1. GeCSi6 (space group P-42m): PBEsol mixing enthalpy with respect to P-4m2 GeSi$_{3}$ and P-4m2 CSi$_{3}$ 57.99 meV per atom